First-principles data

formula, symmetry, system, method, remark, result
SiCl3OCH(CH3)2* → SiCl2OCH(CH3)2* + Cl* on Si/Ti-terminated Ti5Si3(0001), -, -, RPBE//rev-vdW-DF2, the program warned about an electronic state; an earlier saddle may be higher; further bonds break past the saddle; the top lies below the separated reactants or products, activation barrier from the adsorbed reactant -0.04 eV; energy of the transition state relative to the gas-phase reactant -0.84 eV
monoclinic ZrO2, P21/c, "Cl on O's site next to N on O's site, charge -1, spin 1/2, on the O site with 4 Zr at a mean 2.21 Å and the O site with 3 Zr at a mean 2.09 Å, about C1 symmetry, nucleus: O with 4 Zr at 2.15 to 2.28 Å, 3.75 Å from the atom with the most spin", r2SCAN on HSE06 geometries, in a test radical the isotropic part was over 25% off the all-electron value, isotropic ¹⁷O hyperfine coupling a -2.53 MHz; axial ¹⁷O hyperfine coupling b (A∥ = a + 2b) -2.47 MHz
θ-TaN, P-6m2, "vanadium (V, which isn't a vacancy) on Ta's site next to a vacancy of Ta, in the lowest form on its migration path", r2SCAN, not checked against measurements, relaxation volume -6.9 Å³; local moment on the solute 0.9 μB; change in the total moment from the defect 1.6 μB
one niobium atom incorporated substitutionally on the silicon sublattice of tetragonal MoSi2 at 4.5 Å below the Mo/Si-terminated (110) surface, -, -, r2SCAN+rVV10 on rescaled rev-vdW-DF2 geometries, the same calculation in rev-vdW-DF2 missed its lab check on pure metals, "substitution energy (Nb taken from solid Nb, Si returned to solid Si) 2.40 eV"